Computed values

TlAg4Se3 (P4/mmm) was studied in r2SCAN+rVV10, where its modulus of rigidity equals 10 GPa and its Young's modulus equals 28 GPa.
YAlGe (Cmcm) was studied in r2SCAN meta-GGA, where its modulus of rigidity equals 62 GPa and its Young's modulus equals 150 GPa.
Within r2SCAN+U, 8H hexagonal BaMnO3 is found to have a modulus of rigidity of 57 GPa and a Young's modulus of 147 GPa.
Within r2SCAN meta-GGA, Sr3Ag4Sb4 (Immm, No. 71) is found to have a modulus of rigidity of 30 GPa and a Young's modulus of 75 GPa.
Within r2SCAN+rVV10, La6FeTl2 (P-62m, No. 189) is found to have a modulus of rigidity of 24 GPa and a Young's modulus of 62 GPa.
MgHfPd (P4/nmm, No. 129) was studied in r2SCAN meta-GGA, where its modulus of rigidity equals 46 GPa and its Young's modulus equals 118 GPa.
CaTaO2N (Pmc21, No. 26) was studied in r2SCAN meta-GGA, where its modulus of rigidity equals 106 GPa and its Young's modulus equals 263 GPa.
Pt2AlO6 (P42/mnm, No. 136) was studied in r2SCAN meta-GGA, where its modulus of rigidity equals 112 GPa and its Young's modulus equals 292 GPa.
LiSnP (R-3m) was studied in r2SCAN+rVV10, where its modulus of rigidity equals 35 GPa and its Young's modulus equals 84 GPa.
CdIn2GeAs4 (I-42m, No. 121) was studied in r2SCAN+rVV10, where its modulus of rigidity equals 30 GPa and its Young's modulus equals 77 GPa.
Within r2SCAN+U, Li2Mn3(BO3)3 (P1, No. 1) is found to have a modulus of rigidity of 31 GPa and a Young's modulus of 83 GPa.
Within r2SCAN+rVV10, PtS2 (R-3m) is found to have a modulus of rigidity of 26 GPa and a Young's modulus of 67 GPa.
Cd3BeTe4 (P-43m, No. 215) was studied in r2SCAN+rVV10, where its modulus of rigidity equals 18 GPa and its Young's modulus equals 47 GPa.
Within r2SCAN+U, Sr10Fe10O29 (Pmmm, No. 47) is found to have a modulus of rigidity of 89 GPa and a Young's modulus of 224 GPa.
Within r2SCAN meta-GGA, PrRe4Si2 (Cmmm) is found to have a modulus of rigidity of 117 GPa and a Young's modulus of 288 GPa.
Within r2SCAN meta-GGA, CuMg4O5 (I4/mmm, No. 139) is found to have a modulus of rigidity of 115 GPa and a Young's modulus of 283 GPa.
Within r2SCAN meta-GGA, CaAl2Si2-type BaCd2As2 (P-3m1) is found to have a modulus of rigidity of 30 GPa and a Young's modulus of 75 GPa.
Within r2SCAN meta-GGA, Cs2Te3 (Cmc21, No. 36) is found to have a modulus of rigidity of 6 GPa and a Young's modulus of 16 GPa.
Bi4Ir6O19 (I23) was studied in r2SCAN meta-GGA, where its modulus of rigidity equals 53 GPa and its Young's modulus equals 138 GPa.
NaBa3In (Cmcm, No. 63) was studied in r2SCAN+rVV10, where its modulus of rigidity equals 9 GPa and its Young's modulus equals 21 GPa.
AgMg2InTe4 (Pmn21, No. 31) was studied in r2SCAN+rVV10, where its modulus of rigidity equals 13 GPa and its Young's modulus equals 34 GPa.
Within r2SCAN+U, K2FeO4 (Pnma, No. 62) is found to have a modulus of rigidity of 15 GPa and a Young's modulus of 40 GPa.
Ca2Bi10O17 (P1) was studied in r2SCAN+rVV10, where its modulus of rigidity equals 15 GPa and its Young's modulus equals 39 GPa.
Mg2HfN2 (P-3m1, No. 164) was studied in r2SCAN+rVV10, where its modulus of rigidity equals 71 GPa and its Young's modulus equals 180 GPa.